First-principles data

formula	system	functional	remark	O K-edge XAS peak position (5th of 5 peaks) [eV]
am-InGaZnO4	O atom (neighbours Zn at 1.95 Å (which has 5 O), In at 2.07 Å (5 O), In at 2.08 Å (6 O)), quenched sample no. 7, free of defects, convolved with a 1 eV broadening function, energies calibrated on the observed peak of ZnO	r²SCAN with half a core hole	such values missed their lab check; a learned potential made the glass	546.8